DFT results

| formula | case | method | remark | ΔE_bulk of the parent phase relative to the m-phase (P21/c) [meV per cation] |
|---|---|---|---|---|
| freestanding ZrO₂ thin film with (111) surfaces and 5 cation layers derived from the cubic P-43m structure | 45 Å² surface cell, 2 H₂O added to each of the top and bottom faces | r2SCAN on r2SCAN+rVV10 geometries | not checked against measurements | 112.2 |
| isolated slab with 5 metal-atom layers built from bulk non-polar Pbcn HfO₂ in the (111) orientation | indexed to lattice parameters 4.9, 5.7 and 5.2 Å, clean slab with relaxed in-plane lattice vectors, areas of the bulk-truncated slab | r2SCAN+rVV10 | not checked against measurements | 120.4 |